Within r2SCAN meta-GGA, ScPb2SbO6 (Fm-3m) is found to have a lowest zone-centre optic mode frequency (negative when imaginary) of -137.5 cm^-1. A sheet of TaMoSe3Te was studied in r2SCAN meta-GGA (remark: doubtful), where its work function φ equals 5.55 eV. NaCrSe2 (R-3m) was studied in DFT (PBE), where its lowest zone-centre optic mode frequency (negative when imaginary) equals 117.9 cm^-1. Sn3CdS4 (tin cadmium sulfide) (C2/m) was studied in HSE06@PBE, where its calculated E_gap equals 0.57 eV. Cs4Br3Cl (Im-3m) was studied in DFT (PBEsol), where its unit-cell edge length a equals 8.407 angstrom, its density ρ equals 4.509 g/cm³ and its ⟨d_NN⟩ equals 3.640 angstrom. Within DFT (PBEsol), CaCu5-type GdCu5 (+1% axial strain in the [11-20] direction) is found to have an average strain perpendicular to the loading direction of -0.327 %. Within DFT (PBE), Ge8S2Se3Te3 (Pmm2) is found to have a calculated E_gap of 0.32 eV. Within DFT (PBE), La2NiAlO6 (lanthanum nickel aluminum oxide) (C2/m) is found to have a Ni-site bond length averaged over the 6 nearest neighbours of 1.987 angstrom. YAlSe3 (R32) was studied in DFT (PBEsol), where its density ρ equals 4.847 g/cm³, its ⟨d_NN⟩ equals 2.626 angstrom, its unit-cell edge length a equals 6.791 angstrom, its lattice constant c equals 18.16 angstrom and its average first-shell bond length around the Se site equals 2.648 angstrom. 51R-SiC (R3m) (+4.5% equibiaxial strain in (0001), other strain components zero) was studied in Tersoff (force field), where its E_strained − E_unstrained equals 70.93 meV atom⁻¹ and its average in-plane stress (tensile positive) equals 22.67 GPa. Within DFT-LDA, MnCo2 (P-3m1) (+1% uniaxial strain along [1-100]) is found to have an atomic volume of 9.8 A^3/atom. ZrN (zirconium nitride) (P6_3/mmc) (+1.6% (0001) biaxial strain) was studied in r2SCAN meta-GGA, where its near-Fermi-level density of states (DOS, window half-width ≈ 0.2 eV) equals 0.256 states/eV per atom, its E_strained − E_unstrained equals 11.04 meV atom⁻¹ and its average in-plane stress (tensile positive) equals 9.236 GPa. Within optB88-vdW, ScInN2 (scandium indium nitride) (R-3m) (-1.5% axial strain in the [0001] direction) (remark: without LO-TO splitting) is found to have a highest-frequency Γ mode without LO–TO splitting of 569 cm^-1. In2Ga3AlN6 (indium gallium aluminum nitride) (P3m1) was studied in PET-OMAD-S (machine-learned potential), where its lowest zone-centre optic mode frequency (negative when imaginary) equals 54.05 cm^-1. Within HSE06@PBE, a sheet of Tl2S is found to have a calculated E_gap of 1.92 eV. Within r²SCAN+D3(BJ), Cs2CuF6 (cesium copper fluoride) (Fm-3m) (-3% axial strain in the [111] direction) is found to have a near-Fermi-level density of states (DOS, window half-width ≈ 0.2 eV) of 0.604 states/eV per atom, a spin polarization near E_F of 100 % and a largest local spin magnetic moment μ_spin of 0.589 μ_B. Within r2SCAN meta-GGA, CdZnO2 (P3m1) is found to have an atomic volume of 14.1 A^3/atom. the Ru-Sn compound Ru3Sn2 (R-3m) was studied in PET-OMat-S (machine-learned potential), where its lowest zone-centre optic mode frequency (negative when imaginary) equals 57.22 cm^-1. Ta5Cr3Al2C6 (tantalum chromium aluminum carbide) (P3m1) (-1.5% (0001) biaxial strain) was studied in DFT (PBE), where its unit-cell edge length a equals 3.037 angstrom, its lattice constant c equals 23.60 angstrom, its density ρ equals 10.46 g/cm³, its ⟨d_NN⟩ equals 2.214 angstrom, its min. Cr–1NN distance equals 2.086 angstrom and its maximum distance from Cr to its first-shell neighbors equals 2.104 angstrom. Within rVV10, BiAs (bismuth arsenide) (R3m) (in the unit cell of BiSb) is found to have a lowest zone-centre optic mode frequency (negative when imaginary) of 96.26 cm^-1. Within DFT-LDA, α-GeTe (R3m) (3 GPa) is found to have a lowest zone-centre optic mode frequency (negative when imaginary) of 80.56 cm^-1. Within DFT-LDA, CdZnNb2S7 (cadmium zinc niobium sulfide) (C2) (remark: doubtful: it includes the strain energy of another functional's geometry) is found to have a heat of formation of -0.71 eV atom⁻¹. Within SevenNet-l3i5 (machine-learned potential), Zr2OsCu (P4/mmm) (+1.6% uniaxial strain along [110]) is found to have an atomic volume of 17.9 A^3/atom. InVS2Se2 (P3m1) (in the unit cell of BiVS2Se2) was studied in PBE+D3(BJ), where its ⟨d_NN⟩ equals 2.539 angstrom and its In-site bond length averaged over the 6 nearest neighbours equals 2.677 angstrom.